Calculated properties

Task: estimate the r2SCAN result for VCuSi (space group P2$_1$/c) (remark: the magnetic order is undecided).
Answer: largest site-resolved magnetic moment 0.29 μB, spontaneous magnetization 0.04 T, Fermi-level spin polarization magnitude 8 % and min(E$_{non}$-FM) − E$_{FM}$ 0.0 meV per magnetic atom

Task: estimate the r2SCAN result for Li2Mn2GeO5 (space group Pnma).
Answer: largest site-resolved magnetic moment 3.94 μB, spontaneous magnetization 0.00 T and min(E$_{non}$-FM) − E$_{FM}$ -119 meV per magnetic atom

Q: What does r2SCAN+U give for SrY2NiO5 (space group Pnma)?
A: The largest site-resolved magnetic moment is 1.63 μB, the spontaneous magnetization is 0.00 T and the min(E$_{non}$-FM) − E$_{FM}$ is -31 meV per magnetic atom.

Q: What does r2SCAN+U give for La7Ti4OsO21 (space group P-3c1)?
A: The largest site-resolved magnetic moment is 1.34 μB, the spontaneous magnetization is 0.00 T and the min(E$_{non}$-FM) − E$_{FM}$ is -24 meV per magnetic atom.

Q: What does r2SCAN+U give for KCo$_3$O$_4$ (space group P3$_1$21)?
A: The largest site-resolved magnetic moment is 2.79 μB, the spontaneous magnetization is 0.22 T and the min(E$_{non}$-FM) − E$_{FM}$ is -79 meV per magnetic atom.

Q: What does r2SCAN give for TiCo$_5$Bi (space group P3) (remark: the magnetic order is undecided)?
A: The largest site-resolved magnetic moment is 1.96 μB, the spontaneous magnetization is 0.88 T, the Fermi-level spin polarization magnitude is 51 % and the min(E$_{non}$-FM) − E$_{FM}$ is 0.0 meV per magnetic atom.

Q: What does r2SCAN give for Ca$_3$IrO$_6$ (space group R$\bar{3}$)?
A: The largest site-resolved magnetic moment is 1.21 μB, the spontaneous magnetization is 0.00 T and the min(E$_{non}$-FM) − E$_{FM}$ is -23 meV per magnetic atom.

Q: What does r2SCAN give for LaSc$_2$Ge$_3$ (space group Cmcm) (remark: the magnetic order is undecided)?
A: The largest site-resolved magnetic moment is 0.18 μB, the spontaneous magnetization is 0.04 T, the Fermi-level spin polarization magnitude is 9 % and the min(E$_{non}$-FM) − E$_{FM}$ is 0.0 meV per magnetic atom.

Q: What does r2SCAN give for NdRu2O5 (space group Cmcm) (remark: 4f moments left out; the magnetic order is undecided)?
A: The largest site-resolved magnetic moment is 0.88 μB, the spontaneous magnetization is 0.36 T, the Fermi-level spin polarization magnitude is 100 % and the min(E$_{non}$-FM) − E$_{FM}$ is 0.0 meV per magnetic atom.

Task: estimate the r2SCAN+rVV10 result for InNbRuS5 (space group I-4).
Answer: largest site-resolved magnetic moment 0.37 μB, spontaneous magnetization 0.00 T and min(E$_{non}$-FM) − E$_{FM}$ -3 meV per magnetic atom

Task: estimate the r2SCAN result for Ti$_6$Sn$_5$ (space group P6$_3$/mmc) (remark: the magnetic order is undecided).
Answer: largest site-resolved magnetic moment 0.40 μB, spontaneous magnetization 0.00 T, Fermi-level spin polarization magnitude 0.00 % and min(E$_{non}$-FM) − E$_{FM}$ -1 meV per magnetic atom

Q: What does r2SCAN give for Nb6Mn6BeSi3As2 (space group P21/m) (remark: the magnetic order is undecided)?
A: The largest site-resolved magnetic moment is 2.63 μB, the spontaneous magnetization is 0.59 T, the Fermi-level spin polarization magnitude is 13 % and the min(E$_{non}$-FM) − E$_{FM}$ is 1 meV per magnetic atom.